At the PET-MAD-S 1.6+D3(BJ) (machine-learned potential) level, AlGa₃P₄ [P3m1] (+3.6% shear strain between [0001] and [1-100]) shows a strain energy of 3.418 meV/atom and a shear stress of 1.500 GPa.

According to DFT-PBEsol, InAlSTe [Pm] (+0.5% biaxial strain in the (001) plane) has a strain energy of 0.172 meV/atom and a mean biaxial stress (tension positive) of 0.219 GPa.

At the DFT-PBEsol level, PbO₂ [I4/m] (-3% uniaxial strain along [110]) shows a strain energy of 1.447 meV/atom and a uniaxial stress σ (positive in tension) of -0.896 GPa.

At the PET-OMat-S (machine-learned potential) level, C15 TaV₂ (-3% uniaxial strain along [110], other dimensions held) shows a strain energy of 10.57 meV/atom and a uniaxial stress σ (positive in tension) of -7.685 GPa.

At the r2SCAN+D3(BJ) level, ε-InSe [P-6m2] (+0.5% uniaxial strain along [11-20]) shows a strain energy of 0.138 meV/atom and a uniaxial stress σ (positive in tension) of 0.295 GPa.

At the MACE-MPA-0 (machine-learned potential) level, Ba2Sr2InGa3Al4 [I4mm] (+3% shear strain between [110] and [001]) shows a strain energy of 1.593 meV/atom and a shear stress of 0.602 GPa.

According to r2SCAN+SOC, Bi₂WO₆ [Aea2] (-2.25% uniaxial strain along [010]) has a strain energy of 1.750 meV/atom and a uniaxial stress σ (positive in tension) of -1.791 GPa.

At the PET-MAD-S 1.6 (machine-learned potential) level, K₃ZnF₆ [P-1] (+3% biaxial strain in the (001) plane) shows a strain energy of 1.828 meV/atom and a mean biaxial stress (tension positive) of 0.805 GPa.